Simulation summary

Crystal & Symmetry & Theory & Remark & Cs4HfZrI12–Cs4HfZrBr12 mixing energy (R-3m endmembers as reference) [meV atom⁻¹] \\
\hline
Cs4HfZrI7Br5 & P1 & GGA-PBE & doubtful: it includes the strain energy of another functional's geometry & 6.984 \\